Q: What does HSE give for InMgCuTe3 (space group Cm)?
A: The calculated lowest direct bandgap is 1.42 eV and the calculated fundamental gap including spin–orbit effects is 1.23 eV.

Q: What does r²SCAN give for Ta3LiS6 (space group P6322)?
A: The modulus of rigidity is 37 GPa and the tensile modulus is 90 GPa.

Task: estimate the r²SCAN result for a (100) slab of ZrPb2O4 (space group P42/mbc).
Answer: γ_surf 0.4 J/m²

Q: What does r²SCAN give for Y2GeWO8 (space group I-4m2)?
A: The atomic volume is 14 A^3/atom.